{"compound": "O vacancy near the amorphous ZrO₂/amorphous Al₂O₃ interface", "system": "1.8 Å into the amorphous ZrO2 from interface 1, at a site bonded to 4 Zr", "method": "TASK", "remark": "one site in one model; the glass itself may hold the carrier; a lower structure may be missing; the same calculation in HSE06 missed its lab check", "+2/+1 CTL referenced to the VBM of amorphous ZrO₂ [eV]": 4.01}